DFT results

According to HSE06+D3, C<sub>2</sub>H<sub>6</sub>Hg (space group P2<sub>1</sub>/c) has a calculated band gap of 5.34 eV.

According to B3LYP, Sn<sub>3</sub>CdS<sub>2</sub>Se<sub>2</sub> (space group R-3m) has a calculated band gap of 0.80 eV.